DFT results

r²SCAN gives cubic CrTl₃S₄ [#217] a volume of 26.6 Å³/atom.
r²SCAN+rVV10 predicts that NeLaOBr [P4/nmm] has a volume of 23.2 Å³/atom.
PBEsol+DMFT at 600 K with a fixed double counting gives Mn3As2 [F-43m] (double counting: fixed, kelvin: 600) a magnetic ions' share of the states at the poorer edge of the gap by DMFT, taken as 0 if there is no gap or a wide band sets it of 0.0 % and a mean lasting moment of the Mn atoms by DMFT of 3.8 μB.
r²SCAN predicts that LuCu5S4 [P21/m] has a volume of 16.6 Å³/atom.
r²SCAN+rVV10 gives spinel magnesium scandium selenide a bulk modulus of 65 GPa.
r²SCAN gives hexagonal AlNi₄La [#187] a density of 7.53 g/cm³, an energy above competing phases of 53 meV/atom, a cohesive energy of 4.72 eV/atom and a states at Fermi level of 0.59 per eV per atom.
r²SCAN+U gives Cs7Mn2F11 [I4/mmm] a volume of 22.0 Å³/atom.
r²SCAN predicts that Pa2ZrO5S2 [P3m1] has an electronic permittivity by r2SCAN of 6.28.
r²SCAN gives hexagonal PbPdTh [#186] a volume of 25.4 Å³/atom.
r²SCAN predicts that GdNi2B2 [C2/c] has a theoretical band gap of 0.00 eV.
r²SCAN+D4 gives NbI3Br [Cm] a density of 5.18 g/cm³ and an energy above competing phases of 4 meV/atom.
HSE06+D3 predicts that monoclinic BiCs₄Br₃ [#12] has an energy of formation of -1.60 eV/atom.